| crystal | space group | system | method | result |
|---|---|---|---|---|
| CdS<sub>2</sub>TeZn<sub>2</sub> | Imm2, no. 44 | on the lattice of MgZn2S2Te | r2SCAN+D3(BJ) | computed bandgap energy 1.1 eV |
| Cd4Be2S3Se3 | P3m1 | - | PBE+D3(BJ) | computed E<sub>g</sub> (direct) 1.064 eV |